Computed values

Ni3In (P63/mmc), Sn substituting for Ni, 1 in 18 / HSE06 / density of states within about 0.4 eV of the Fermi level: 0.321 states/eV per atom / spin polarisation near the Fermi level: -20.12 % / largest spin moment on one atom: 0.851 μB